Formula, Symmetry, System, Functional, Remark, Volume [Å³ per atom]
MgAlBF8, #8, -, PBEsol+D3(BJ), -, 12.0
Hf3TiIr4, Imm2, -1.5% biaxial strain in the (100) plane, MACE-MPA-0 (machine-learned potential), -, 16.7
GeSnC3, R-3m, -, SCAN+rVV10, -, 12.5
Hg4Se3S, Amm2, -, GGA-PBEsol, -, 29.4
Pd5Au2Cu, I4/mmm, -, r²SCAN, -, 15.2
CoAgNi4Ga2, #139, -, r²SCAN, -, 12.1
CaAuZn2Ge, #107, -, vdW-DF-C09, -, 18.9
ordered Mg0.5Cd0.25Zn0.25O, #121, -, PBE0, -, 12.8
Pd9Al2Cd, #164, -, GGA-PBEsol, -, 14.7
SrB2Se4, #66, -, GGA-PBEsol, -, 21.9
ordered Sn0.25Ge0.75, #166, -, SOGGA, -, 25.4
Mo6PtAl, #200, -, GGA-PBEsol, -, 15.1
TlCdInI6, #149, -, GGA-PBEsol, -, 40.6
1T-ZrTe2, #164, +3% uniaxial deformation along [1-100], r2SCAN+D3(BJ), -, 31.3
Cd4MnSeTe4, #160, -, PET-OMat-S (machine-learned potential), not the ground state, 34.1
Sc3Se2Te2, #12, -, GGA-PBEsol, -, 24.7